| Crystal | Space group | Case | Functional | Remark | Result | lab value |
|---|---|---|---|---|---|---|
| W2MoTe3SSe2 | - | sheet | WC | doubtful: it includes the strain energy of another functional's geometry | enthalpy of formation -0.41 eV/atom | - |
| RbSbF6 | R-3 | - | DFT-LDA | - | theoretical band gap 4.98 eV | - |
| BaSrZrRuO6 | F-43m | - | revPBE | - | enthalpy of formation -2.49 eV/atom | - |
| InAlSb2 | P3m1 | neutral Al-on-In antisite, 36-atom cell, from the pure elements | DFT (r2SCAN) | - | ΔE_f -0.08 eV | - |
| monoclinic ZrO2 | - | (001) surface plane, d_slab = 7.8 Å | HSE06@PBE | - | electron affinity 2.53 eV | ZrO2 (phase not stated): electron affinity = 2.07 eV |
| low cristobalite (SiO2) | - | neutral Si vacancy, simulation box of 24 atoms | HSE06@PBE | - | theoretical width of the largest electronic gap close to E_F 3.770 eV; theoretical E_gap (HOMO-LUMO) 2.116 eV; total spin moment per cell 4 μB; maximum local spin moment 0.565 μB | undoped SiO2 (phase not stated): band gap = 9.0 eV (indirect) |
| ordered Sn0.5Ge0.5O2 | P-421m | Al dopant on a Sn site, 1 of 4 replaced | DFT (r2SCAN) | - | lattice constant a 4.550 angstrom; unit-cell parameter c 6.006 angstrom; average distance from the dopant site to its 6 nearest neighbors 1.932 angstrom; lattice volume change on a per-atom basis -3.192 % | - |
| spinel CdAl2S4 | Fd-3m | - | DFT (PBEsol) | - | enthalpy of formation -1.01 eV/atom | - |
| ZnSiSe3 | R3c | (11-20) surface plane, d_slab = 9.7 Å | DFT-LDA | doubtful: it includes the strain energy of another functional's geometry | surface energy per unit area 0.21 J/m^2 | - |
| CdI2-type FeBr2 | P-3m1 | freestanding sheet, 4L | rev-vdW-DF2 | - | magnetic moment per atom 1.33 μB/atom | - |
| ordered GeSe0.5S1.5 | C2 | - | DFT (PBE) | doubtful | harmonic average of the effective mass of holes over crystal directions 0.560 m₀ | - |
| ordered Sc0.5In0.25Ga0.25N | Pmm2 | - | DFT (PBEsol) | doubtful | electron band mass 0.55 m₀ | - |
| NaSnP | P63mc | (11-20) surface plane, d_slab = 7.9 Å | DFT (r2SCAN) | - | average distance from each atom to its closest neighbor 2.643 angstrom; geometric slab thickness excluding atomic radii 6.226 angstrom; min. internuclear distance 2.519 angstrom | - |
| Fe2C | Pnnm | (001) surface, 4.2 Å film | DFT (PBE) | - | magnetic moment per atom 1.35 μB/atom | - |
| HfZrSi2O8 | I-4 | neutral Zr vacancy, 60-atom cell | DFT (PBE) | - | total spin moment per cell 4 μB; maximum local spin moment 0.354 μB | - |
| orthorhombic LaGaO3 | Pnma | (001) surface plane, d_slab = 8.3 Å | DFT (PBEsol) | - | theoretical direct gap E_g,dir 2.700 eV | bulk LaGaO3 (orthorhombic perovskite, Pnma): band gap = 4.4 eV |